Computed values

Calculations on Nb6V in C2/m with DFT (PBEsol) yield a N(E) within ~0.2 eV of E<sub>F</sub> of 1.547 states/eV per atom.
With TM, we obtain for SrMgPd<sub>2</sub>Hg in I-4m2 a N(E) within ~0.2 eV of E<sub>F</sub> of 0.380 states/eV per atom.
With HISS, we obtain for LaNiO<sub>2</sub> in P4/mmm (+0.8% uniaxial strain along [001]) a N(E) within ~0.2 eV of E<sub>F</sub> of 0.043 states/eV per atom, a spin polarisation of the electronic states near the Fermi level of 73.56 %, a maximum atom-resolved spin moment of 1.000 Bohr magnetons, a strain-induced change in total energy of 0.682 meV/atom and a uniaxial tensile stress (negative in compression) of 2.068 GPa.
Calculations on Ta<sub>8</sub>W in I4/mmm (+5.4% shear strain between [100] and [001]) with DFT (PBEsol) yield a N(E) within ~0.2 eV of E<sub>F</sub> of 1.200 states/eV per atom, a strain-induced change in total energy of 12.82 meV/atom and a shear stress of 4.139 GPa.
Calculations on YRu<sub>2</sub>Zn<sub>3</sub> in P6/mmm with DFT-LDA yield a N(E) within ~0.2 eV of E<sub>F</sub> of 0.738 states/eV per atom.
Calculations on Sc<sub>6</sub>RuSe<sub>2</sub> in P-62m (at 6 GPa) with AM05 yield a N(E) within ~0.2 eV of E<sub>F</sub> of 0.947 states/eV per atom.
With DFT (r2SCAN), we obtain for In<sub>7</sub>Te in Fm-3m (-1.6% uniaxial strain along [111]) (remark: doubtful: the k-mesh, or the interpolation on it, may be too coarse) a N(E) within ~0.2 eV of E<sub>F</sub> of 0.353 states/eV per atom, a strain-induced change in total energy of 1.179 meV/atom and a uniaxial tensile stress (negative in compression) of -0.862 GPa.
Calculations on Rh<sub>2</sub>Pd<sub>3</sub> in R-3m with SG4 yield a N(E) within ~0.2 eV of E<sub>F</sub> of 1.715 states/eV per atom.
Calculations on Hf<sub>4</sub>AuZnC<sub>2</sub> in P-6m2 with WC yield a N(E) within ~0.2 eV of E<sub>F</sub> of 0.588 states/eV per atom.
With SCAN, we obtain for NbO in Pm-3m (+0.75% uniaxial strain along [111]) a N(E) within ~0.2 eV of E<sub>F</sub> of 0.331 states/eV per atom.
Calculations on TiAgCoCu in Pmmm with mBEEF yield a N(E) within ~0.2 eV of E<sub>F</sub> of 0.928 states/eV per atom and a mean Fermi speed of 2.559 10⁵ m/s.
Calculations on MgIn<sub>2</sub>GeN<sub>4</sub> in Pmm2 (on the lattice of MgIn2SnN4) with DFT-LDA yield a N(E) within ~0.2 eV of E<sub>F</sub> of 0.092 states/eV per atom.
With DFT (r2SCAN), we obtain for Nb<sub>6</sub>IrCo in I4/mmm a N(E) within ~0.2 eV of E<sub>F</sub> of 0.929 states/eV per atom.
Calculations on Hf<sub>5</sub>Cd<sub>4</sub>Al in P4/mmm (+1.5% biaxial strain in the (001) plane) with HISS yield a N(E) within ~0.2 eV of E<sub>F</sub> of 0.716 states/eV per atom and a ⟨σ<sub>∥</sub>⟩ (tension positive) of 0.974 GPa.
With M06-SX, we obtain for CrSi in P213 a N(E) within ~0.2 eV of E<sub>F</sub> of 0.345 states/eV per atom.
With AM05, we obtain for PbRhF<sub>6</sub> in R-3m (on the lattice of BaRhF6) a N(E) within ~0.2 eV of E<sub>F</sub> of 0.792 states/eV per atom.
Calculations on PdPt3In4 in Im-3m with HISS+SOC yield a N(E) within ~0.2 eV of E<sub>F</sub> of 0.278 states/eV per atom.
With LAK, we obtain for LiMgPtBi in F-43m a N(E) within ~0.2 eV of E<sub>F</sub> of 0.187 states/eV per atom and a mean Fermi speed of 6.892 10⁵ m/s.
With DFT (PBEsol), we obtain for YPdGeSi in Cmcm (+1.5% biaxial strain in the (010) plane) a N(E) within ~0.2 eV of E<sub>F</sub> of 0.326 states/eV per atom, a strain-induced change in total energy of 1.990 meV/atom and a ⟨σ<sub>∥</sub>⟩ (tension positive) of 1.272 GPa.
Calculations on HfCuIr2Co2Al2 in P-4m2 with LAK yield a N(E) within ~0.2 eV of E<sub>F</sub> of 0.305 states/eV per atom.
Calculations on PbCu2O3 in Cmmm (on the lattice of CaCu2O3) with hybrid DFT (HSE06) yield a N(E) within ~0.2 eV of E<sub>F</sub> of 0.224 states/eV per atom.
With DFT (PBEsol), we obtain for Mo2InC in R3m a N(E) within ~0.2 eV of E<sub>F</sub> of 0.580 states/eV per atom and a mean Fermi speed of 4.459 10⁵ m/s.
Calculations on Mo5Ru2 in C2/m with HISS yield a N(E) within ~0.2 eV of E<sub>F</sub> of 0.530 states/eV per atom.
Calculations on CaCo<sub>2</sub>Sn<sub>7</sub> in I4/mmm with r2SCAN+rVV10 yield a N(E) within ~0.2 eV of E<sub>F</sub> of 0.378 states/eV per atom.
Calculations on LiO<sub>8</sub> in Cm with rMS-RPBEl yield a N(E) within ~0.2 eV of E<sub>F</sub> of 0.280 states/eV per atom.
With OFR2, we obtain for Zr3Ir2RhIn3 in P-62m (on the lattice of Zr3Ir2RhAl3) a N(E) within ~0.2 eV of E<sub>F</sub> of 0.508 states/eV per atom.
Calculations on InGaSe<sub>3</sub> in P6<sub>3</sub>/mmc (on the lattice of InGaS3) with optB88-vdW yield a N(E) within ~0.2 eV of E<sub>F</sub> of 0.057 states/eV per atom.
With hybrid DFT (HSE06), we obtain for V2Pd3Au3 in Fmmm a N(E) within ~0.2 eV of E<sub>F</sub> of 0.178 states/eV per atom, a spin polarisation of the electronic states near the Fermi level of 46.51 % and a maximum atom-resolved spin moment of 2.500 Bohr magnetons.
With N12-SX, we obtain for trigonal BaSi<sub>2</sub> a N(E) within ~0.2 eV of E<sub>F</sub> of 0.221 states/eV per atom and a mean Fermi speed of 6.857 10⁵ m/s.
With v2-sregTM, we obtain for Ba<sub>2</sub>In<sub>7</sub>Sn in P-4m2 (-0.5% uniaxial strain along [110]) (remark: doubtful) a N(E) within ~0.2 eV of E<sub>F</sub> of 0.292 states/eV per atom.
Calculations on Ga<sub>3</sub>PBi<sub>2</sub> in P4/mmm (on the lattice of In3PBi2) with hybrid DFT (HSE06) yield a N(E) within ~0.2 eV of E<sub>F</sub> of 0.471 states/eV per atom.
Calculations on Au<sub>2</sub>Ag<sub>3</sub> in Immm with SCAN+rVV10 yield a N(E) within ~0.2 eV of E<sub>F</sub> of 0.237 states/eV per atom.